First-principles data

Compound & Symmetry & Case & Method & Result \\
\hline
tetragonal AlCuPt$_2$ & P4/mmm & - & PBE & density of states within about 0.4 eV of the Fermi level 0.218 states/eV per atom \\
NbSi3C4 & P3m1 & Ga substituting for Nb, 1 in 4 & MS2 & density of states within about 0.4 eV of the Fermi level 0.137 states/eV per atom \\
orthorhombic ordered In$_{0.75}$Al$_{0.25}$Sb$_{0.75}$As$_{0.25}$ & Pmmm & Cd dopant on an In site (Cd$_{\mathrm{In}}$) (site 2 of 2), 16.7% Cd doping & PBE & density of states within about 0.4 eV of the Fermi level 0.514 states/eV per atom \\
tetragonal indium bismuthide & P4/nmm & - & rev-vdW-DF2 & density of states within about 0.4 eV of the Fermi level 0.385 states/eV per atom \\
monoclinic C$_5$NbSi$_4$ & Cm & P dopant on a C site (P$_{\mathrm{C}}$) (next to 4 Si), 1 out of 25 & PBE & density of states within about 0.4 eV of the Fermi level 0.231 states/eV per atom \\
hexagonal C$_3$SiTa$_4$ & P6$_3$/mmc & - & r2SCAN+D3(BJ) & density of states within about 0.4 eV of the Fermi level 0.342 states/eV per atom \\
trigonal PtSeTe & P3m1 & neutral Te-site vacancy (V$_{\mathrm{Te}}$), calculated in a cell of 27 atoms & AM05 & density of states within about 0.4 eV of the Fermi level 0.415 states/eV per atom \\
tetragonal CNNbZr & P4/mmm & neutral N-site vacancy (V$_{\mathrm{N}}$), calculated in a cell of 32 atoms & PBEsol & density of states within about 0.4 eV of the Fermi level 0.371 states/eV per atom \\
TaNbS2Se2 & P3m1 & As substituting for S (next to 3 Nb), 25% As & SCAN & density of states within about 0.4 eV of the Fermi level 0.715 states/eV per atom \\
α-titanium & - & - & PBE & density of states within about 0.4 eV of the Fermi level 1.262 states/eV per atom \\
CoNiCu2 & Cm & Al substituting for Co (next to 2 Co, 5 Cu and 5 Ni), 1 in 6 & PBE & density of states within about 0.4 eV of the Fermi level 0.936 states/eV per atom; spin polarisation near the Fermi level -53.75 %; net spin moment of the cell 9.572 μB; largest spin moment on one atom 1.604 μB \\
hexagonal HfSTe & P$\bar{6}$m2 & Cl dopant on a S site (Cl$_{\mathrm{S}}$), 1 out of 8 & LDA & density of states within about 0.4 eV of the Fermi level 0.605 states/eV per atom \\